Calculated properties

We ran revPBE+D3(BJ) on a neutral Al monovacancy (site 4 of 5) in InAl5As6 (Cm) (36-atom cell) (remark: doubtful) and found that its M_tot per cell is 0.276 Bohr magnetons and its highest spin magnetic moment among all atomic sites is 0.102 Bohr magnetons.
We ran PBEsol+D3(BJ) on La substituting for Ba in Ba2SrO3 (P-3m1) (12.5% La) (remark: doubtful) and found that its M_tot per cell is 0.086 Bohr magnetons and its highest spin magnetic moment among all atomic sites is 0.013 Bohr magnetons.
When Ge-site Bi (site 2 of 2) in SnGeSiN4 (Pm) (1 in 4) is calculated with PBE+D3(BJ) (remark: doubtful: the moment doesn't fit the electron count, so bands are partly filled on this k-mesh), the M_tot per cell is 0.791 Bohr magnetons and the highest spin magnetic moment among all atomic sites is 0.229 Bohr magnetons.
When a neutral Ge monovacancy (site 4 of 9) in ordered Ge0.75Si0.25 (P3m1) (36-atom cell) is calculated with r²SCAN (remark: doubtful: the moment doesn't fit the electron count, so bands are partly filled on this k-mesh), the M_tot per cell is 0.600 Bohr magnetons and the highest spin magnetic moment among all atomic sites is 0.183 Bohr magnetons.
When neutral H at an interstitial site in ordered Hf0.75Zr0.25O2 (I-42m) (24-atom cell) is calculated with RPBE (remark: doubtful), the M_tot per cell is 0.321 Bohr magnetons and the highest spin magnetic moment among all atomic sites is 0.062 Bohr magnetons.
When P substituting for Se (site 3 of 4) in InGaSe2 (P3m1) (25% P) is calculated with DFT-LDA (remark: doubtful), the M_tot per cell is 0.072 Bohr magnetons and the highest spin magnetic moment among all atomic sites is 0.019 Bohr magnetons.
When a neutral N monovacancy (site 3 of 8) in ordered Si0.5Ge2.5N4 (Pm) (28-atom cell) is calculated with PBE+D3(BJ) (remark: doubtful), the M_tot per cell is 0.170 Bohr magnetons and the highest spin magnetic moment among all atomic sites is 0.042 Bohr magnetons.
When a neutral P interstitial in Al2NP (R3m) (28-atom cell) is calculated with GGA-PBE (remark: doubtful: the moment doesn't fit the electron count, so bands are partly filled on this k-mesh), the M_tot per cell is 0.555 Bohr magnetons and the highest spin magnetic moment among all atomic sites is 0.107 Bohr magnetons.
We ran PBE+D3(BJ) on Mo-site vanadium (next to 6 Se) in W2Mo2S3Se5 (P3m1) (1 in 6) (remark: doubtful: the moment doesn't fit the electron count, so bands are partly filled on this k-mesh) and found that its M_tot per cell is 0.597 Bohr magnetons and its highest spin magnetic moment among all atomic sites is 0.243 Bohr magnetons.
We ran PBEsol+D3 on Si8C7N (P-4m2) (far pair) (remark: doubtful) and found that its M_tot per cell is 0.139 Bohr magnetons and its highest spin magnetic moment among all atomic sites is 0.007 Bohr magnetons.
When a neutral Sb monovacancy (next to 3 Al and 1 Ga) in GaAl2Sb3 (P3m1) (24-atom cell) is calculated with HSE (remark: doubtful), the M_tot per cell is 0.500 Bohr magnetons and the highest spin magnetic moment among all atomic sites is 0.032 Bohr magnetons.
When Ga-site Pb in ordered Al0.5Ga0.5N (P3m1) (1 in 9) is calculated with DFT-LDA, the M_tot per cell is 0.926 Bohr magnetons and the highest spin magnetic moment among all atomic sites is 0.131 Bohr magnetons.
We ran BLYP on Ni-site Cu (site 1 of 2) in Li3Ti2Ni2O8 (C2/m) (1 in 4) and found that its M_tot per cell is 4.944 Bohr magnetons and its highest spin magnetic moment among all atomic sites is 1.500 Bohr magnetons.
When a neutral Sb monovacancy (site 2 of 6) in ordered In0.5Al0.5Sb (Cm) (36-atom cell) is calculated with GGA-PBEsol (remark: doubtful), the M_tot per cell is 0.219 Bohr magnetons and the highest spin magnetic moment among all atomic sites is 0.010 Bohr magnetons.
When a neutral Cl interstitial in rock-salt rubidium chloride (Fm-3m) (32-atom cell) is calculated with AM05 (remark: doubtful), the M_tot per cell is 1 Bohr magnetons.
When O-site N (site 1 of 3) in Si2CO6 (C2) (4.17% N) is calculated with WC, the M_tot per cell is 1 Bohr magnetons and the highest spin magnetic moment among all atomic sites is 0.291 Bohr magnetons.